First-principles data

## (101) Ti5GeSb2 surface [I4/mcm], 9.2 Å film
HSE results
remark: doubtful: it includes the strain energy of another functional's geometry
γ_surf: 1.58 J m⁻²

## Ruddlesden–Popper Sn2Ba3O7, bismuth dopant on a tin site, 1 in 4
GGA-PBEsol results
substitution energy E_sub: 2.57 eV